First-principles data

Formula	Case	Method	Remark	(1+/1-) level's depth below the conduction band minimum [eV]
F_O defect in amorphous InGaZnO4	O site, first coordination shell in the undefected structure: 2 Ga (1.89, 1.89 Å) + 1 In (2.20 Å)	DD-PBE0	a learned potential made the glass; not checked against measurements; one site in one model	-0.28